Calculated properties

Task: estimate the binary-encounter-Bethe (BEB) theory on G0W0 levels//ωB97X-D3(BJ) result for gaseous GaF3(NHMe2) (name: (dimethylamine)trifluorogallium) (remark: not checked against measurements).
Answer: electron-impact total ionization cross section (TICS) at 200 eV 12.4 Å², electron-impact total ionization cross section (TICS) at 500 eV 8.03 Å² and electron-impact total ionization cross section (TICS) at 1000 eV 5.11 Å²

Task: estimate the DFT (r2SCAN) result for an O atom (bonded to 2 Ga and 2 Zn; 3.32 Å from the defect) at an O vacancy (charge +2; the missing O was bonded to 1 In, 1 Ga and 2 Zn; nearest metals Ga at 2.0 Å, Zn at 2.1 Å, Zn at 2.5 Å, In at 2.7 Å and Ga at 3.5 Å) in amorphous indium gallium zinc oxide with an atomic ratio of In:Ga:Zn = 1:3:2 (remark: not checked against measurements; a learned potential made the glass; includes a lasting rearrangement of the glass; without the cell's charged background, about 0.2 eV higher per unit of positive charge; with the core hole its sign may differ).
Answer: initial-state chemical shift of the O 1s binding energy from its mean in the defect-free film 0.13 eV and ΔE_B(O 1s, initial state) with respect to the same site in the defect-free cell 0.21 eV

Q: What does hybrid DFT (HSE06) give for an Al vacancy near the interface of SiO2 on the polar faces of Al0.25Ga0.75N (3.9 Å into the Al0.25Ga0.75N from interface 2, the N face, (000-1), of Al0.25Ga0.75N against SiO2, at a site bonded to 4 N) (remark: one site in one model; this method missed its lab check)?
A: The isotropic hyperfine coupling constant A_iso of the 14N nucleus with the most spin density, charge state -1 is 17.8 MHz.

Task: estimate the optB86b-vdW result for AbA/BcB/AbA/BaB/AbA-stacked 5-layer MoS2 (stacking sequence read from the bottom up, capital letters denote anions) (remark: not checked against measurements; this method probably binds layers somewhat too strongly).
Answer: areal binding energy per interlayer interface 25.29 meV/Å²

Q: What does RPBE give for sulfur diffusion along the Σ9 (114)[1-10] symmetric tilt grain boundary in bcc Mo (remark: the same calculation in r2SCAN missed its lab check)?
A: The relative energy of substitutional S, referenced to the most stable S state there is 0.39 eV, the energy of the S_Mo–v_Mo pair above the most favourable S configuration there is 1.76 eV and the interstitial or interstitialcy S defect energy, with the most stable S state there as zero is 0.00 eV.

Task: estimate the DFT (r2SCAN) result for tantalum disilicide [P6_222, No. 180] (C40-type, sheared along [0001] on the (11-20) plane, remaining stresses relaxed to zero).
Answer: true shear stress at a shear strain of 1.4% 2.11 GPa, true shear stress at a shear strain of 3.5% 5.24 GPa, true shear stress at a shear strain of 7% 10.3 GPa, true shear stress at a shear strain of 10.5% 15.1 GPa, true shear stress at a shear strain of 14% 19.2 GPa and true shear stress at a shear strain of 17.5% 22.3 GPa

Q: What does binary-encounter-Bethe (BEB) theory on Hartree-Fock orbitals with an ωB97M-V threshold give for gaseous PbO (name: lead monoxide) (remark: not checked against measurements; its ionization threshold is unsure; too low, as an outer core shell is left out)?
A: The electron-impact total ionization cross section (TICS) at 10 eV is 0.165 Å², the electron-impact total ionization cross section (TICS) at 12 eV is 0.884 Å², the electron-impact total ionization cross section (TICS) at 15 eV is 1.87 Å² and the electron-impact total ionization cross section (TICS) at 20 eV is 3.27 Å².

Q: What does DFT (r2SCAN) give for Te_i in cubic cadmium telluride (net magnetization 0 μB (q = +2), 1 μB (q = +1)) (remark: the same atoms are lower as another defect; one charge would lose its carrier to a band; this method missed its lab check)?
A: The (+2/+1) defect level above the top of the valence band is -0.15 eV and the (+2/+1) defect level below the bottom of the conduction band is 1.32 eV.

Q: What does r2SCAN + T-matrix and Boltzmann transport give for Se on O's site in monoclinic HfO2 [P21/c] (threefold O site, neutral, Se relaxed off the site, 1e20 defects/cm³) (remark: this method missed its lab check; the host's anharmonic force constants fit less well than usual)?
A: The average phonon-defect scattering rate at 1.5 THz due to the mass difference only is 0.21 ns⁻¹, the average phonon-defect scattering rate at 2 THz due to the mass difference only is 0.88 ns⁻¹, the average phonon-defect scattering rate at 3 THz due to the mass difference only is 21 ns⁻¹, the average phonon-defect scattering rate at 4 THz due to the mass difference only is 14 ns⁻¹, the average phonon-defect scattering rate at 6 THz due to the mass difference only is 29 ns⁻¹ and the average phonon-defect scattering rate at 8 THz due to the mass difference only is 43 ns⁻¹.

Task: estimate the optB88-vdW//rev-vdW-DF2 result for AlI3 adsorbed on Al-terminated θ-CuAl2(001) precovered with 1.1 iPr-amd per nm² (1.83 nm² cell, iPr-amd: N,N'-diisopropylacetamidinate) (remark: the same calculation in rev-vdW-DF2 missed its lab check on clean surfaces; the surface itself rearranges).
Answer: energy of adsorption (negative = exothermic) -2.60 eV

Q: What does hybrid DFT (HSE06) give for the Ga_Al-F_O associate in theta-aluminum oxide (charge 0, spin 1/2, on the Al site with 4 O at a mean 1.77 Å and the O site with 3 Al at a mean 1.83 Å, about Cs symmetry, nucleus: Al with 6 O at 1.82 to 2.02 Å, 3.25 Å from the atom with the most spin, mean of 2 alike) (remark: this charge is never the stable one; the isotropic part lacks core polarization)?
A: The principal ²⁷Al hyperfine coupling of smallest magnitude is 20.3 MHz, the intermediate-magnitude principal value of the ²⁷Al hyperfine tensor is 20.7 MHz and the largest-magnitude principal component of A(²⁷Al) is 23.8 MHz.

Task: estimate the hybrid DFT (HSE06) result for the N_O-La_Zr associate in zircon (ZrSiO4) (charge +1, spin 1/2, about C1 symmetry, nucleus: Si with 3 O at 1.59 to 1.60 Å and 1 N at 1.81 Å, 1.81 Å from the atom with the most spin) (remark: a lower, rearranged state exists; the isotropic part lacks core polarization).
Answer: ²⁹Si isotropic hyperfine coupling constant 7.22 MHz and ²⁹Si dipolar hyperfine coupling T (A∥ = a_iso + 2T) -2.91 MHz

Q: What does DD-r2SCAN give for the Ti_Si-P_C associate in 4H-silicon carbide (on the quasi-cubic site of C and the quasi-cubic site of Si, net spin 0 μB at charge +1 and 1 μB at charge 0) (remark: such values missed their lab check)?
A: The emission FWHM at 0 K for electron capture in charge state +1 is 0.39 eV and the photoluminescence linewidth at 0 K for recombination of a valence-band hole with the defect in charge state 0 is 0.39 eV.

Q: What does hybrid DFT (HSE06) give for Bi on Si's site in diamond cubic Si [Fd-3m] (charge 0, spin 1/2, about Td symmetry, nucleus: Si with 4 Si at 2.36 Å, 5.91 Å from the atom with the most spin, mean of 24 alike) (remark: the cell is far too small for this state)?
A: The local spin population from Voronoi analysis is 0.003 electrons and the integrated s spin density inside the atomic PAW sphere is 0.001 electrons.

Task: estimate the hybrid DFT (HSE06) result for the P_Si-Mg_Si associate in β-silicon nitride [P6_3/m, No. 176] (charge 0, spin 1/2, about C1 symmetry, nucleus: P with 4 N at 1.57 to 1.69 Å, part of the defect, 3.56 Å from the atom with the most spin) (remark: the isotropic part lacks core polarization).
Answer: isotropic component of the phosphorus-31 hyperfine tensor -4.84 MHz and b(³¹P) (A∥ = a + 2b) 0.85 MHz

Q: What does PBEsol + non-self-consistent spin-orbit coupling on rescaled r2SCAN geometries give for a free-standing 0.66 nm thick (001) film of Al3Hf [I4/mmm, No. 139] (D0_22, 3-layer slab with Al termination on both sides)?
A: The density of states at the Fermi level is 0.523 states/(eV atom).

Task: estimate the DD-r2SCAN result for the Cl_O-Ca_Ga associate in monoclinic gallium(III) oxide (lowest-energy configuration for each charge state) (remark: not checked against measurements).
Answer: defect relaxation volume for q = 0 21.5 Å3, formation energy sensitivity to equibiaxial tensile strain in the (001) plane for the defect with charge 0, ∂E_form/∂ε -327 meV/% and strain derivative of the defect formation energy under uniaxial tension along [100], charge state 0 -70 meV/%

Q: What does DFT (r2SCAN) give for the oxygen-vacancy–hydrogen complex near the interface of HfO2-capped GaN(0001) (0.8 Å deep in a-HfO2 on Ga-face GaN (0001), interface 1) (remark: one site in one model; a metastable level in HSE06; the glass itself may hold the carrier; the passivant doesn't stay bonded at the defect; includes a wider rearrangement of the stack; the same calculation in HSE06 missed its lab check)?
A: The E_t − E_v (+2/+1), GaN is 0.26 eV.

Q: What does DFT (PBEsol) give for polar orthorhombic (Pca21) Hf0.75Zr0.25O2 with Gd on 12.5% of the cation sites and compensating vacancies on 3.12% of the O sites (unstressed, disorder represented by a single Hf21Zr7Gd4O62 quasirandom cell)?
A: The orientationally averaged static dielectric constant, clamped cell is 24.5, the ε_a at fixed strain (static, long axis) is 21.2, the ε_22(0), electronic plus ionic, at fixed strain is 25.0 and the ε_c at fixed strain (static, polar axis) is 27.3.

Task: estimate the LAK on r2SCAN geometries result for an O atom (bonded to 2 In and 2 Ga; 2.70 Å from the defect) at interstitial H (charge -1; as H on metal; nearest metals Ga at 1.7 Å, In at 2.2 Å, In at 2.8 Å, Ga at 2.9 Å and Ga at 3.1 Å) in a-InGaO (In:Ga = 2:1) (remark: such values missed their lab check; a learned potential made the glass; the structure isn't a minimum in HSE06; usually not the lowest form at this charge; the sign means little, as η is near 1).
Answer: electric quadrupole coupling constant C_Q of the O-17 nucleus -2.80 MHz

Q: What does DFT (r2SCAN) give for Cd_W in tungsten disilicide [I4/mmm, No. 139] (rich limits from the elemental reference phases or the onset of spontaneous vacancy formation, neglecting secondary compound phases) (remark: not checked against measurements; may not be converged with the cell's size)?
A: The solution energy of Cd under W-rich conditions, relative to bulk Cd is 5.07 eV and the solution energy of Cd under Si-rich conditions, relative to bulk Cd is 4.13 eV.

Task: estimate the result of a collision-limit estimate on r2SCAN-D4//PBE0-D3(BJ) for the gas-phase reaction NbCl5(AsH3) → NbCl5 + AsH3 (remark: not checked against measurements; at the collision or kT/h limit).
Answer: common logarithm of an upper bound on the high-pressure-limit rate constant in s⁻¹ at 300 °C 13.1

Task: estimate the DFT (r2SCAN) result for an O atom (bonded to 4 Ga at 1.90 to 2.17 Å) in a-InGaO (In:Ga = 1:2) (pristine structure from quench run 5) (remark: such values missed their lab check; a learned potential made the glass).
Answer: electric quadrupole coupling constant C_Q of the O-17 nucleus -3.10 MHz and η_Q 0.88

Task: estimate the r2SCAN+rVV10 result for the ligand transfer O* + Hacnac → O-H* + acnac* (acnac = 4-iminopent-2-en-2-olate), which hands acnac to a top Mg atom (originally bonded to 5 O) on clean MgO(100) surface (simulation cell with a 1.41 nm² cross-section parallel to the surface) (remark: the ligand ends on another atom).
Answer: N-Mg separation in the product between the intended bonding partners 3.35 angstrom and bond length of the newly formed H–O bond in the product state 1.02 angstrom